DFT results

one additional Rh atom in a low-density amorphous SiO₂ network, EF = (E_VBM + E_CBM)/2 by r2SCAN (remark: not checked against measurements; the glass is a bond-switching model) → most stable charge state 1 e
an extra Nb atom in hydrogenated amorphous silicon carbonitride (SiCN:H) with 39% H, Fermi level at mid-gap by DD-PBE0 on r²SCAN geometries (remark: not checked against measurements; the glass is a bond-switching model; no lower charge was tried) → most stable charge state 0.00 e
Si (silicon) (No. 227), interstitial beryllium atom at a 90° Shockley partial dislocation, Burgers vector 1/6⟨112⟩, line along ⟨110⟩, glide plane (111), core structure: glide set, with the single-period reconstruction, one defect per 15.4 Å of line by HSE06 on r²SCAN geometries (remark: not checked against measurements) → equilibrium charge state q at the dislocation core for EF = E_VBM + Eg/2 0.00 e, ground-state charge of the defect in bulk material away from the dislocation, EF at the middle of the band gap 1 e, core-site defect level (+2/+1) above bulk Ev 0.26 eV, core-site defect level (+1/0) above bulk Ev 0.30 eV, bulk defect level (+2/+1) above Ev 0.42 eV, bulk defect level (+1/0) above Ev 0.89 eV
excess Y atom dissolved in methylated organosilicate (SiCOH), one –CH3 per Si, EF = (E_VBM + E_CBM)/2 by PBEsol on r²SCAN geometries (remark: not checked against measurements; the glass is a bond-switching model; a higher charge may be more stable) → most stable charge state 1 e
interstitial Hf in amorphous InGaZnO₄, EF = (E_VBM + E_CBM)/2 by DD-PBE0 on r²SCAN geometries (remark: not checked against measurements; a learned potential made the glass; the cell was lower at charge +3, which isn't counted) → most stable charge state 4 e
interstitial Ca in amorphous La₂Si₂O₇, EF = (E_VBM + E_CBM)/2 by DD-PBE0 on r²SCAN geometries (remark: not checked against measurements; a learned potential made the glass) → most stable charge state 2 e
AlAs (aluminum arsenide) (No. 216), Mn substituting for Al at the Al core of a 90° Shockley partial, Burgers vector 1/6⟨112⟩, line along ⟨110⟩, glide plane (111), core structure: glide set, with the double-period reconstruction, one defect per 16.1 Å of line by HSE06 on r²SCAN geometries (remark: not checked against measurements) → equilibrium charge state q at the dislocation core for EF = E_VBM + Eg/2 1 e, ground-state charge of the defect in bulk material away from the dislocation, EF at the middle of the band gap -1 e, bulk defect level (+1/0) above Ev 0.03 eV, bulk defect level (0/-1) above Ev 0.34 eV
GaAs (gallium arsenide) (No. 216), P substituting for As at the As-core Lomer edge dislocation, Burgers vector 1/2⟨110⟩, line along ⟨110⟩, glide plane (001), core structure: 5/7 ring, one defect per 16.0 Å of line by HSE06 on r²SCAN geometries (remark: not checked against measurements; the crystal between the cell's cores is strongly sheared) → lowest-formation-energy charge state in the dislocation core, EF − EV = 47% of Eg 0.00 e, lowest-formation-energy charge state in the bulk crystal, EF − EV = 47% of Eg 0.00 e
an extra Ir atom in amorphous InGaZnO4, Fermi level at mid-gap by r2SCAN (remark: not checked against measurements; a learned potential made the glass; charge or spin leaves the guest in some cells) → most stable charge state 3 e
InP (indium phosphide) (No. 216), S on P's site at the In core of the perfect 60° dislocation, Burgers vector 1/2⟨110⟩, line along ⟨110⟩, glide plane (111), core structure: glide set, with a 5/7 ring and a single period, one defect per 16.7 Å of line by HSE06 on r²SCAN geometries (remark: not checked against measurements) → equilibrium charge state q at the dislocation core for EF = E_VBM + Eg/2 1 e, ground-state charge of the defect in bulk material away from the dislocation, EF at the middle of the band gap 1 e
AlSb (aluminum antimonide) (No. 216), hydrogen interstitial at the Sb-core 30-degree Shockley partial, Burgers vector 1/6⟨112⟩, line along ⟨110⟩, glide plane (111), core structure: glide set, with its core atoms paired along the line, one defect per 17.5 Å of line by HSE06 on r²SCAN geometries (remark: not checked against measurements) → equilibrium charge state q at the dislocation core for EF = E_VBM + Eg/2 -1 e, ground-state charge of the defect in bulk material away from the dislocation, EF at the middle of the band gap -1 e, bulk defect level (+1/-1) above Ev 0.69 eV
tungsten interstitial in methylated silica glass (SiCOH) with two methyls per three silicon atoms, EF = (E_VBM + E_CBM)/2 by HSE06 on r²SCAN geometries (remark: not checked against measurements; the glass is a bond-switching model; a higher charge may be more stable; no lower charge was tried) → most stable charge state 0.00 e
interstitial Ni in amorphous Ga₂O₃, EF = (E_VBM + E_CBM)/2 by r²SCAN+rVV10 on r²SCAN geometries (remark: not checked against measurements; a learned potential made the glass) → most stable charge state 2 e
interstitial La in amorphous SnO₂, EF = (E_VBM + E_CBM)/2 by HSE06 on r²SCAN geometries (remark: not checked against measurements; a learned potential made the glass) → most stable charge state 3 e
Sn_i in a-SiOCN:H (11% H), EF = (E_VBM + E_CBM)/2 by PBEsol on r²SCAN geometries (remark: not checked against measurements; the glass is a bond-switching model; no lower charge was tried) → most stable charge state 0.00 e
Ge (germanium) (No. 227), Al_Ge at the perfect screw dislocation, Burgers vector 1/2⟨110⟩, line along ⟨110⟩, core structure: glide set, reconstructed with a double period, one defect per 16.1 Å of line by HSE06 on r²SCAN geometries (remark: not checked against measurements; an electronic state is unsure) → lowest-formation-energy charge state in the dislocation core, EF − EV = 48% of Eg -1 e, lowest-formation-energy charge state in the bulk crystal, EF − EV = 48% of Eg -1 e